Calculated properties

When neutral Sc on the Al site (ScAl) in ScAlSb₂ (R3m) (28-atom host supercell, chemical potentials taken from the elemental phases) is calculated with r²SCAN (remark: doubtful: it includes the strain energy of another functional's geometry), the E_f is -0.9 eV.
When a neutral O interstitial (Oᵢ) in Cu₂InGaO₄ (P6̄m2) (48-atom host supercell, chemical potentials taken from the elemental phases) is calculated with r²SCAN+rVV10 (remark: doubtful: it includes the strain energy of another functional's geometry), the E_f is -0.5 eV.
We ran r²SCAN on a neutral Se vacancy (VSe) in HfSiSe (P4/nmm) (24-atom host supercell, chemical potentials taken from the elemental phases) (remark: doubtful: it includes the strain energy of another functional's geometry) and found that its E_f is 4.1 eV.
When a neutral Mo vacancy (VMo) (site 2 of 6) in Li₂Mo₆P₃Cl₃ (Pm) (28-atom host supercell, chemical potentials taken from the elemental phases) is calculated with PBE+D3(BJ), the E_f is 1.0 eV.